[ωB97M-V//ωB97X-D3(BJ)] gas-phase ligand-exchange reaction ReF6 + BH3 → ReHF5 + BH2F (remark: not checked against measurements; strong spin-orbit coupling is left out): heat of reaction ΔH at 298 K = -66.7 kJ mol⁻¹, reaction Gibbs energy ΔrG at 100 °C and 1 bar = -80.4 kJ mol⁻¹, reaction Gibbs energy ΔrG at 200 °C and 1 bar = -83.9 kJ mol⁻¹, reaction Gibbs energy ΔrG at 300 °C and 1 bar = -87.3 kJ mol⁻¹, reaction Gibbs energy ΔrG at 400 °C and 1 bar = -90.6 kJ mol⁻¹
[PBE0-D3(BJ)//ωB97X-D3(BJ)] Ga(CH3)2Cl + HCl → Ga(CH3)Cl2 + CH4 (gas-phase protonolysis): heat of reaction ΔH at 298 K = -124.5 kJ mol⁻¹
[PBE0-D3(BJ)//ωB97X-D3(BJ)] gas-phase ligand exchange TaCp(CO)4 + AlH3 → TaH(CO)4 + AlH2Cp (remark: not checked against measurements): heat of reaction ΔH at 298 K = 223.6 kJ mol⁻¹
[PBE0-D3(BJ)//ωB97X-D3(BJ)] gas-phase oxidative addition of Cl2 to Ni(CO)3 to form NiCl2(CO)3 (remark: the same calculation in ωB97M-V missed its lab check on transition metals' reaction enthalpies): heat of reaction ΔH at 298 K = -163.0 kJ mol⁻¹
[PBE0-D3(BJ)//ωB97X-D3(BJ)] gas-phase protolysis MoO2(acac)2 + HN(CH3)2 → MoO2(N(CH3)2)(acac) + Hacac, Hacac: acetylacetone (enol), acac: acetylacetonate (remark: the same calculation in ωB97M-V missed its lab check on transition metals' reaction enthalpies): heat of reaction ΔH at 298 K = 33.5 kJ mol⁻¹
[ωB97M-V//ωB97X-D3(BJ)] gas-phase oxidative addition Ir(EtCp)(CO) + Si2H6 → Ir(EtCp)(SiH3)2(CO) (remark: this method missed its lab check on transition metals' reaction enthalpies; strong spin-orbit coupling is left out): heat of reaction ΔH at 298 K = -354.8 kJ mol⁻¹, reaction Gibbs energy ΔrG at 100 °C and 1 bar = -281.4 kJ mol⁻¹, reaction Gibbs energy ΔrG at 200 °C and 1 bar = -261.6 kJ mol⁻¹, reaction Gibbs energy ΔrG at 300 °C and 1 bar = -241.9 kJ mol⁻¹, reaction Gibbs energy ΔrG at 400 °C and 1 bar = -222.3 kJ mol⁻¹
[PBE0-D3(BJ)//ωB97X-D3(BJ)] gas-phase abstraction reaction of TiBr4 with GeH3 to give TiBr3 and GeH3Br (remark: the same calculation in ωB97M-V missed its lab check on transition metals' reaction enthalpies): heat of reaction ΔH at 298 K = -48.7 kJ mol⁻¹
[PW6B95-D3(BJ)//ωB97X-D3(BJ)] HfHF3 + H2 → HfH2F2 + HF (gas-phase protonolysis) (remark: the same calculation in ωB97M-V missed its lab check on transition metals' reaction enthalpies): heat of reaction ΔH at 298 K = 221.0 kJ mol⁻¹